{"compound": "monoclinic C5 Ge1 Si5 Sn1", "space_group": "Cm, No. 8", "system": "(001) biaxial strain, ε∥ = +2%, ε⊥ = 0", "method": "GGA-PBEsol", "calculated electronic band gap [eV]": 0.0}
{"compound": "tetragonal Ba2 Cl1 F2 I1", "space_group": "P4mm, No. 99", "system": "-1% uniaxial strain parallel to [110]", "method": "LDA", "average volume per atom [Å³/atom]": 24}
{"compound": "orthorhombic Si4 Ta1 Ti2 Zr1", "space_group": "Pmmm, No. 47", "system": "under 16 GPa pressure", "method": "GGA-PBEsol", "near-Fermi-level density of states (DOS, window half-width ≈ 0.2 eV) [states/eV per atom]": 0.476}
{"compound": "monoclinic Ag2 Au3 Sn1", "space_group": "C2/m, No. 12", "method": "PET-OMat-S (machine-learned potential)", "enthalpy of formation [eV/atom]": -0.1}
{"compound": "orthorhombic Cr1 N4 Nb2 W1", "space_group": "Amm2, No. 38", "system": "-1% biaxial strain parallel to (001)", "method": "GGA-PBEsol", "longest N bond length in the first coordination shell [Å]": 2.198, "strain perpendicular to the (001) plane [%]": 0.568}
{"compound": "rhombohedral Al2 O6 Pb1 Zr1", "space_group": "R32, No. 155", "method": "PBE0@PBE", "calculated electronic band gap [eV]": 4.4}
{"compound": "monoclinic ordered W0.5Mo1.5N", "space_group": "C2/m, No. 12", "system": "-1% biaxial strain parallel to (010)", "method": "r²SCAN", "near-Fermi-level density of states (DOS, window half-width ≈ 0.4 eV) [states/eV per atom]": 0.541, "strain-induced change in total energy [meV/atom]": 4.727, "average in-plane normal stress (+ tensile, − compressive) [GPa]": -6.021}
{"compound": "L12 Ni3Fe", "method": "LDA", "lattice parameter a [Å]": 3.449, "crystallographic density Dx [g/cc]": 9.386, "average nearest-neighbor distance [Å]": 2.439, "min. Ni–1NN distance [Å]": 2.439, "longest Ni bond length in the first coordination shell [Å]": 2.439, "experiment": "a = 3.552 Å (ordered Cu3Au type)"}